Simulation summary

r2SCAN predicts that a neutral Ru interstitial in BaRu2Ge2 (Fddd) (30-atom cell) has a largest displacement of a host atom of 0.474 Å.